Calculated properties

SnZn2SiO6 in R3, No. 146, +1.2% equibiaxial strain in (11-20); r²SCAN; lowest optical phonon at the zone centre (negative if imaginary) 103.3 cm⁻¹; mean electronic relative permittivity 4.075; long-wavelength refractive index (mean over directions) 2.019
filled β-cristobalite-type TaCsN2; r²SCAN; lowest optical phonon at the zone centre (negative if imaginary) -91.10 cm⁻¹